Simulation summary

1. Sr6FeIr2O12 in C2/m: r²SCAN maximum atom-resolved spin moment 4.020 μB
2. ordered Ba0.5Sr0.5O in Imma, C2/m order: GGA-PBEsol calculated band gap E_g 2.01 eV